{"formula": "parallel-stacked WS2-on-MoS2 heterobilayer in the AbA BcB configuration", "case": "stacking listed bottom to top, anions in uppercase, layers strained to a common in-plane lattice constant", "xc": "LDA", "remark": "not checked against measurements", "theoretical band-gap energy [eV]": 1.20}
{"formula": "bare Cu(111)", "case": "reaction C2H5S* + H2 → EtSH + H* at a full inhibitor layer of ethanethiol (bound by EtSH → C2H5S* + ½ H2; 6.1 per nm²), 1.48 nm² cell, gas at 10 Pa", "xc": "transition-state theory on optB88-vdW//r²SCAN+rVV10", "remark": "r2SCAN+rVV10 missed its lab check on layers' densities and losses", "Arrhenius activation energy for product desorption into the gas phase at 250 °C [eV]": 0.56, "log10[k_des(product) (s⁻¹)] at 250 °C": 11.3}
{"formula": "Mo–I bond scission in MoI* to give Mo* and I* on Si-modified Mo(110) (14.3 Si adatoms per nm²)", "case": "slab cell with a surface area of 1.12 nm²", "xc": "harmonic transition-state theory on RPBE//rev-vdW-DF2", "remark": "the surface itself rearranges; an adsorbed state may be short-lived; the layer rearranges into a higher form than its reference, and a lower one may exist", "lg(k_fwd/s⁻¹) at 200 °C": 8.8, "lg(k_fwd/s⁻¹) at 300 °C": 9.6, "lg(k_fwd/s⁻¹) at 400 °C": 10.2}
{"formula": "H interstitial in amorphous In-Ga-Zn-O (In:Ga:Zn = 1:1:4)", "xc": "HISS", "remark": "a learned potential made the glass; the activation energy is too high, to judge by measurements", "std. dev. over samples of the long-range hopping barrier from the deepest site, charge +1 [eV]": 0.11}
{"formula": "dissociation of adsorbed SiF3CH3 into adsorbed SiF2CH3 and an adsorbed F atom on Si-terminated PtSi(011) (axes b < a < c)", "xc": "r²SCAN+rVV10//rev-vdW-DF2", "remark": "the same calculation in rev-vdW-DF2 missed its lab check", "forward activation barrier from the adsorbed reactant [eV]": 0.93, "transition-state level on the energy profile, with the gas-phase reactant as zero [eV]": 0.59}
{"formula": "hafnium zirconium oxide HfZrO4", "sg": "No. 7", "case": "C–vacancy complex (CO–VO), polar orthorhombic phase, Hf and Zr in alternate (001) planes, charge +2, on the O site with 2 Hf at 2.04 to 2.14 Å and 1 Zr at 2.17 Å and the O site with 2 Zr at 2.03 to 2.16 Å and 1 Hf at 2.13 Å, atom: O with 1 C at 1.57 Å, 1 Hf at 2.13 Å and 2 Zr at 2.14 to 2.21 Å, 1.6 Å from the defect", "xc": "r2SCAN", "net Bader charge on O in the ground state [e]": -1.18, "Bader charge difference Δq of O (defective minus pristine crystal) [e]": 0.14}
{"formula": "the gas-phase reaction Hf(CH3O)3Cp + Si(OH)(CH3)(OSiH3)2 → Hf(OSi(CH3)(OSiH3)2)(CH3O)3 + CpH", "case": "second reactant: a molecular model of a silanol beside a methyl; surface modeled: a low-k organosilicate", "xc": "ωB97M-V//ωB97X-D3(BJ)", "remark": "another of the model's groups binds in the highest saddle, which may lie too low", "Eckart tunneling coefficient of the highest-lying transition state at 100 °C": 2.8, "Eckart tunneling coefficient of the highest-lying transition state at 200 °C": 1.9, "Eckart tunneling coefficient of the highest-lying transition state at 300 °C": 1.6, "Eckart tunneling coefficient of the highest-lying transition state at 400 °C": 1.4}
{"formula": "amorphous indium gallium zinc oxide with an atomic ratio of In:Ga:Zn = 1:1:2", "case": "pristine structure", "xc": "LAK on r²SCAN geometries", "remark": "such values missed their lab check, which had only other elements; a learned potential made the glass", "site- and sample-averaged magnitude of the quadrupolar coupling C_Q for ¹¹⁵In (6 quenched samples) [MHz]": 206, "minimum over 6 quenched structures of the average absolute quadrupolar coupling C_Q for ¹¹⁵In [MHz]": 198, "largest site-averaged ¹¹⁵In C_Q magnitude among 6 quenched models [MHz]": 222, "scatter (1σ) of the mean size of the quadrupole coupling C_Q of ¹¹⁵In (over 6 quenched samples) [MHz]": 11}
{"formula": "amorphous In2O3", "case": "In atom (bonded to 6 O at 2.13 to 2.30 Å), defect-free quenched configuration #1", "xc": "HSE06 on r²SCAN geometries", "remark": "such values missed their lab check, which had only other elements; a learned potential made the glass", "¹¹⁵In quadrupolar coupling constant C_Q [MHz]": 109}
{"formula": "Si-Si bond oxidation by H2O2 in water (silicon cluster model Si(OH)3-SiH3)", "case": "1 M etchant, +6 explicit H2O, multi-step oxidation", "xc": "PBE0-D3(BJ)/SMD//B3LYP-D4", "remark": "this method missed its lab check; in ωB97M-V/SMD it lies below a neighboring minimum, so is no barrier from that side", "relative Gibbs energy of TS1 (Si-O bond forming and H transfer, 25 °C, separated reactants taken as zero) [kJ/mol]": 65.7}
{"formula": "gaseous Ta(O)H(OiPr)2", "case": "name: hydridodiisopropoxooxotantalum", "xc": "ωB97M-V without VV10//ωB97X-D3(BJ)", "net dipole moment [D]": 2.84}
{"formula": "Sr-doped monoclinic Hf0.5Zr0.5O2 (P21/c) with Sr on 6.25% of cation sites and charge-compensating vacancies on 3.12% of O sites", "case": "polar-phase (111) in-plane lattice, ε∥ = +2%, this phase in its lowest-energy epitaxial orientation, single quasirandom Hf15Zr15Sr2O62 supercell", "xc": "r²SCAN+rVV10", "calculated density [g/cm^3]": 7.938, "effective polar phonon frequency [1/cm]": 329}
{"formula": "vacant O site near the boundary between non-crystalline Al2O3 and non-crystalline In3GaZn2O8", "case": "z = 5.4 Å into a-In3GaZn2O8 (z = 0 at interface 1), bonding neighbors: 3 In, 1 Zn, EF = 0 at the a-In3GaZn2O8 VBM, O2 molecules as chemical potential reference", "xc": "HSE06", "remark": "one site in one model; a nearby site is lower; a lower state of another sort isn't counted; a lower structure may be missing; not checked against measurements", "ΔEf, charge state +2 [eV]": -1.31}
{"formula": "8-formula-unit anatase TiO2 cell containing 1 Sc_Ti and 1 Cl_O", "case": "lowest-energy config. found, stress σ = 0, s.g. P1, ideal anatase axes a ≤ b", "xc": "PBEsol", "remark": "not checked against measurements; functionals give different space groups; includes local shifts around the defects", "average polar displacement of Ti along a [Å]": 0.071, "mean Ti polar displacement along the b axis [Å]": 0.019, "average polar shift of Ti in the c direction [Å]": 0.019}
{"formula": "near-interface oxygen vacancy in the a-Al2O3/ZnO(11-20) stack", "case": "0.5 Å into the ZnO from interface 1, total charge +1, reaction: H in the O vacancy → the vacancy + H on a nearby anion", "xc": "r2SCAN", "remark": "one path at one site in one model; only H's modes are counted; not checked against measurements", "ZPE correction to the forward barrier (H) [eV]": -0.033, "zero-point energy correction to the forward activation energy, with deuterium [eV]": -0.023, "ΔZPE of the reverse barrier with hydrogen [eV]": -0.174, "ΔE_ZPE,rev (D) [eV]": -0.123, "zero-point energy correction to the reaction energy, with hydrogen [eV]": 0.141, "ΔE_ZPE (reaction, D) [eV]": 0.100}
{"formula": "gas-phase EI fragmentation TaI2 + e⁻ → [TaI]⁺ + I + 2e⁻", "xc": "B2GP-PLYP-D3(BJ)//ωB97X-D3(BJ)", "remark": "not checked against measurements; includes a large, rough spin-orbit shift; a ground state's spin is unsure", "thermodynamic threshold (T = 0 K) [eV]": 10.96}
{"formula": "gaseous SnCl(NCMe)", "case": "name: (acetonitrile)chlorotin", "xc": "ωB97M-V//ωB97X-D3(BJ)", "remark": "not checked against measurements", "AEA to a weakly bound anionic complex of fragments [eV]": 1.33}
{"formula": "gaseous ZnMe(CH2SiMe3)", "case": "name: methyl(trimethylsilylmethyl)zinc", "xc": "ωB97M-V//ωB97X-D3(BJ)", "remark": "not checked against measurements", "adiabatic ionization potential [eV]": 8.43}
{"formula": "gas-phase dissociative electron attachment e⁻ + B(vinyl) → B + C2H3⁻", "xc": "ωB97M-V//ωB97X-D3(BJ)", "remark": "not checked against measurements", "thermodynamic threshold (T = 0 K) [eV]": 3.65}
{"formula": "amorphous In-Zn-O with In:Zn = 1:5", "case": "Zn atom (neighbours O at 1.95, 2.02, 2.02 and 2.11 Å; H at 1.69 Å; nearest metal Zn at 2.95 Å; 1.69 Å from the defect) at interstitial H (charge 0; as H on metal; nearest metals Zn at 1.7 Å, Zn at 1.7 Å, Zn at 2.4 Å, Zn at 2.7 Å and Zn at 2.8 Å)", "xc": "LAK on r²SCAN geometries", "remark": "a learned potential made the glass; the isotropic part lacks core polarization; this form is never the stable one in HSE06", "A_iso(⁶⁷Zn) [MHz]": -40.1, "principal ⁶⁷Zn HFCC (smallest in magnitude) [MHz]": -21.3, "⁶⁷Zn HFC tensor principal value of intermediate magnitude [MHz]": -37.3, "largest-magnitude principal value of the ⁶⁷Zn hyperfine tensor [MHz]": -61.7}
{"formula": "clean Si0.75Ge0.25(001)-(2×1) surface of a layer commensurate with the silicon lattice (−1.0% in-plane strain)", "case": "reaction SiH4(g) → SiH3* + H* (dissociative adsorption) at the two atoms of one dimer (bare Si and bare Si), in-plane supercell area 2.36 nm²", "xc": "transition-state theory on HSE06-D3(BJ)//r²SCAN+rVV10", "remark": "r2SCAN+rVV10 missed its lab check on barriers; one random arrangement of the alloy", "base-10 logarithm of the rate constant (s⁻¹) at 800 °C, with the adsorbed state as the initial state": 10.2, "base-10 logarithm of the rate constant (s⁻¹) at 1000 °C, with the adsorbed state as the initial state": 10.5}
{"formula": "removal of one neutral iodine atom from CBrI⁺ in vacuum to leave CBr⁺", "xc": "ωB97M-V//ωB97X-D3(BJ)", "remark": "not checked against measurements", "reaction energy for dissociation at 0 K [eV]": 2.14}
{"formula": "solid CuCl2", "sg": "C2/m", "case": "etch reaction CuCl2(s) + 2 CH3OH(g) → Cu(OCH3)2(g) + 2 HCl(g)", "xc": "r²SCAN+rVV10", "energy of the overall reaction per atom removed [eV]": 3.37}
{"formula": "amorphous Ga-Zn-O with Ga:Zn = 1:1", "case": "Ga atom (with a share of the trapped electrons; neighbours O at 1.85, 1.87 and 1.93 Å; nearest metal Ga at 2.38 Å; 4.27 Å from the defect) at interstitial H (charge -1; as a hydroxyl; nearest metals Ga at 2.2 Å, Ga at 2.4 Å, Zn at 2.4 Å, Zn at 2.6 Å and Zn at 2.7 Å)", "xc": "r2SCAN", "remark": "not checked against measurements; a learned potential made the glass; metals trap two of the electrons, and in HSE06 such forms are almost never as stable as charge +1; includes a lasting rearrangement of the glass; without the cell's charged background, about 0.2 eV higher per unit of positive charge; with the core hole its sign may differ", "Ga 1s binding energy shift without final-state effects, relative to the Ga average in the defect-free film [eV]": 0.05, "defect-induced initial-state shift in the Ga 1s binding energy of the same atom [eV]": 0.31}